First-principles data

According to r2SCAN, arsenopyrite-type RuSbTe in P21/c has a mass density of 8.70 g cm⁻³, a signed distance to the hull of all other phases (positive above) of -19 meV atom⁻¹ and an energy of cohesion of 4.06 eV/atom. When it is measured, the density is 8.87 g/cm³ (arsenopyrite type, 298 K, X-ray density).
At the r2SCAN level, CaMgGe2O6 in R3 shows a mass density of 4.80 g cm⁻³, a signed distance to the hull of all other phases (positive above) of 85 meV atom⁻¹ and an energy of cohesion of 5.24 eV/atom.
According to r2SCAN, SrAgAs in P63/mmc has a total magnetic moment per atom of 0.00 Bohr magnetons per atom.
At the PBEsol with the coupling to phonons level, RbCaAg2Te4 in I4mm shows a linear specific heat coefficient of 7.08 mJ/(mol K²).
At the r2SCAN level, WB (tungsten monoboride) in Pnma shows a formation energy of -0.34 eV/atom. Experimentally, WB (α, tetragonal Bg α-MoB-type, I41/amd) has a formation enthalpy of -63 kJ/mol (298 K).
At the r2SCAN+rVV10 level, BaSrZnN2 in P4/mmm shows a total magnetic moment per atom of 0.00 Bohr magnetons per atom.
According to r2SCAN, Li2Th(CN2)3 in P6322 has a mass density of 3.92 g cm⁻³ and an energy of cohesion of 5.79 eV/atom.
According to r2SCAN+D3, (HF)3(NF3) in R3 has a total magnetic moment per atom of 0.00 Bohr magnetons per atom.
At the r2SCAN+rVV10 level, BaSiSe3 in Cmc21 shows a formation energy of -1.33 eV/atom.
According to r2SCAN+rVV10, Li3PH(BH4) in P1 has a formation energy of -0.43 eV/atom.
At the r2SCAN+D4 level, rhombohedral bismuth triiodide shows a conduction-band density of states effective mass of 1.82 m₀, a minimum interband spacing to the next-higher band over near-edge electron states of 0.10 eV, a smallest principal value of the conduction-band effective mass tensor of 0.69 m₀, an electron effective mass in the heaviest direction of 3.20 m₀, an energy of the next band above the CBM at the same k-point, relative to the CBM of 0.34 eV and a hole density-of-states effective mass of 7.41 m₀.
At the PBEsol level, Ni2InSb in P-6m2 shows a phonon-limited electrical resistivity at 300 K in the lowest-resistivity direction of 5.59 uOhm cm, a ratio of the resistivity along the least conductive direction to that along the most conductive of 3.29, a Ziman resistivity ρ_e-ph at T = 77 K of 1.26 uOhm cm, a temperature coefficient of the phonon-limited resistivity at 300 K of 0.356 % per K, a Drude transport lifetime τ_tr at T = 300 K of 16.7 fs and a DFT-PBEsol intraband plasma frequency of 6.34 eV.
At the r2SCAN level, K2Li2HfTe4 in C2/m shows an ε_s of 22.5.
At the r2SCAN level, ordered Cs0.5Na0.5Hg2 in P6/mmm shows a mass density of 8.10 g cm⁻³, a signed distance to the hull of all other phases (positive above) of -17 meV atom⁻¹, an energy of cohesion of 0.90 eV/atom and a density of states at the Fermi level of 0.41 per eV per atom.
According to r2SCAN, from the Fermi surface, VIr2B2 in Cc has an average plasma frequency of 1.89 eV.
According to HSE06, TlPb4CuTe5 in I-4 has a calculated band gap of 1.04 eV.
At the optB86b-vdW level, Na2TlAgBr4 in P4/mmm shows a total magnetic moment per atom of 0.00 Bohr magnetons per atom.
At the r2SCAN level, Ca4Ga3Al3O13 in P-43n shows a mass density of 3.11 g cm⁻³, a signed distance to the hull of all other phases (positive above) of 54 meV atom⁻¹ and an energy of cohesion of 5.68 eV/atom.
At the GW (G0W0 from r2SCAN) level, HgCdSiTe4 in Pc shows a calculated band gap of 1.92 eV.
According to r2SCAN+U, Ni3FeO4 in C2/m has a calculated smallest valence-to-conduction band separation at the same k-point of 1.95 eV.
According to r2SCAN+rVV10, Ga2AsS2 in P-3m1 has a hole effective mass in the heaviest direction of 3.10 m₀, a splitting between the top two valence bands at the VBM of 0.35 eV, a minimum interband spacing to the next-higher band over near-edge electron states of 0.10 eV, a minimum energy spacing between the highest and second-highest valence bands near the band edge of 0.25 eV and a mean valence-band hole mass parallel to the layers of 3.10 m₀.
At the phonons alone in PBEsol, at 300 K level, LaCeSi4 in P6/mmm shows an electron mean free path at 300 K of 4.7 nm.
According to r2SCAN+rVV10, TlScSe2 in R-3m has a volume per atom of 25.6 Å3/atom.
At the HSE06 level, Tl2HgBr4 in P21 shows a calculated smallest valence-to-conduction band separation at the same k-point of 3.11 eV.